First-principles data

When C2H4* → 2 CH2* on Al/Rh-terminated RhAl(110) is calculated with RPBE//rev-vdW-DF2, the transition-state energy relative to the adsorbed reactant is 2.06 eV and the transition-state energy relative to the gas-phase reactant is 1.61 eV.
When gaseous MoI (name: molybdenum monoiodide) is calculated with ωB97M-V without VV10//ωB97X-D3(BJ), the net dipole moment is 5.25 D.
When Pd at the Σ11 (113)[1-10] symmetric tilt grain boundary of fcc Cu (one solute atom per 0.85 nm²) is calculated with RPBE (remark: only its sign in r2SCAN was checked against measurements), the Rice-Wang change in cleavage work per impurity atom (negative when embrittling), impurity left in place on cleavage is 0.07 eV.
When an In atom (with a share of the trapped electrons; neighbours O at 2.28, 2.31, 2.48 and 2.55 Å; nearest metal Zn at 3.18 Å; 3.47 Å from the defect) at interstitial H (charge -1; as a hydroxyl; nearest metals Zn at 2.2 Å, Ga at 2.5 Å, Ga at 2.7 Å, In at 2.8 Å and Ga at 3.0 Å) in amorphous In-Ga-Zn oxide (In:Ga:Zn = 1:3:2) is calculated with LAK on r2SCAN geometries (remark: such values missed their lab check, which had only other elements; a learned potential made the glass; it may ionize in a larger cell; metals trap two of the electrons, and in HSE06 such forms are almost never as stable as charge +1; includes a lasting rearrangement of the glass), the ¹¹⁵In quadrupolar coupling constant C_Q is -232 MHz and the EFG asymmetry parameter η is 0.78.
When the gas-phase reaction SiMe2Cl2 + H2O → SiMeCl2(OH) + CH4 is calculated with transition-state theory on ωB97M(2)//PBE0-D3(BJ) (remark: not checked against measurements; the barrier from the reactants' complex may be much higher), the log10 k_eff (s⁻¹) per molecule at 100 Pa co-reactant pressure and 200 °C is -19.4, the log10 k_eff (s⁻¹) per molecule at 100 Pa co-reactant pressure and 300 °C is -15.6 and the log10 k_eff (s⁻¹) per molecule at 100 Pa co-reactant pressure and 400 °C is -13.0.
We ran HSE06 ΔSCF on r2SCAN geometries on an In atom (with a share of the trapped electrons; neighbours O at 2.13, 2.25, 2.43 and 2.45 Å; nearest metal Zn at 2.62 Å; 3.02 Å from the defect) at interstitial H (charge -1; as a hydroxyl; nearest metals Ga at 2.4 Å, Zn at 2.5 Å, Zn at 2.5 Å, Ga at 2.8 Å and In at 3.0 Å) in amorphous phase of In-Ga-Zn-O with 1:4:1 cation stoichiometry (remark: not checked against measurements; a learned potential made the glass; it may ionize in a larger cell; metals trap two of the electrons, and in HSE06 such forms are almost never as stable as charge +1; without the cell's charged background, about 0.2 eV higher per unit of positive charge) and found that its ΔEB(In 3d) with respect to the pristine-film In average is -0.99 eV.
We ran non-spin-polarized r2SCAN+rVV10//rev-vdW-DF2 in VASP on the reaction Al(MeCp)(CH3)2* → Al(CH3)2* + (MeCp)* on Al3Sc(111) (remark: the same calculation in rev-vdW-DF2 missed its lab check; these minima needn't be the lowest) and found that its forward barrier height from the neighbouring reactant-side minimum to the transition state is 0.076 eV and its reverse barrier from the local minimum just after the transition state is 0.878 eV.
We ran PBEsol on r2SCAN+rVV10 geometries on a vacant O site at the (100)-oriented 180° domain wall in tetragonal-phase BaTiO3 (with a and b clamped to SrTiO3, charge +2, defect at (0.5, 0.5, 0) of the non-polar parent's cell, one defect per 65 Å² of wall) (remark: not checked against measurements; the defect partly reverses its neighbours; uncorrected for its images' field, which can attract the wall) and found that its E_bind (defect–wall, positive when attractive) is 0.036 eV and its absolute domain-to-domain energy difference of the defect is 0.001 eV.
When t-HfO2 (space group P42/nmc) with uncompensated vacancies on 1.56% of the O sublattice (stress-free, Hf32O63 cell) is calculated with LDA (remark: not checked against measurements), the ε∞ (mean) is 5.42.
We ran harmonic transition-state theory on rev-vdW-DF2 on SiCl2(ads) → SiCl(ads) + Cl(ads) on Si-terminated TaSi2(10-12) (remark: this method missed its lab check on barriers; the saddle is mainly another motion than the bond's breaking) and found that its log10(k1/s⁻¹), forward step, T = 200 °C is 8.9, its log10(k1/s⁻¹), forward step, T = 300 °C is 9.5, its log10(k1/s⁻¹), forward step, T = 400 °C is 9.9, its log10 of the reverse reaction rate per site in s⁻¹ at unit coverages and 300 °C is 3.6 and its log10 of the reactive sticking coefficient at 300 °C is 0.0.
We ran optB88-vdW//rev-vdW-DF2 on the SiHOH* fragmentation step giving OH* + SiH* on an Ru(10-15) slab (remark: not checked against measurements) and found that its ΔrE for separately adsorbed species is -0.67 eV.
When AlCl3 on clean amorphous Al2O3 (coverage 0.90 per nm², intact) is calculated with rev-vdW-DF2//r2SCAN+rVV10 (remark: not checked against measurements; partly dissociated, with a bond stretched by over 18%; one small patch, and a learned potential made the glass; counts from the monomer, though the vapour can be largely dimers; a bond of the surface opens), the E_slab+ads − E_slab − E_ads,free is -3.30 eV.